First-principles data

monoclinic ZrHf₃Se₅Te₃ (Cm, #8) / PET-MAD-S 1.6+D3(BJ) (machine-learned potential) / B0: 30 GPa
orthorhombic Ag₄SrGe₂ (Cmmm, #65) / PET-OMat-S (machine-learned potential) / B0: 61 GPa
monoclinic Ga₂ZnSr₂ (C2/m, #12) / PBEsol / B0: 39 GPa
orthorhombic CdZn₃SSe₂Te (Ima2, #46) / Stillinger-Weber (force field) / B0: 72 GPa
monoclinic CdCu₂GeS₃Se (Cm, #8) / PET-OMAD-S (machine-learned potential) / B0: 73 GPa
Nb4GaC2P (P-6m2) / PBEsol / B0: 208 GPa
tetragonal SnCd₄S₅ (I4/mmm, #139) / PBEsol / B0: 77 GPa
monoclinic Pb₂RuNaO₆ (P2₁/c, #14) / PBEsol (remark: doubtful) / B0: 80 GPa